First-principles data

r2SCAN+D3(BJ) run on Br4 Zr1 (P2/c, monoclinic), +3% biaxial (001) strain at constant perpendicular cell length (remark: doubtful) finished: hole mass (harmonic mean over directions) = 1.859 m_e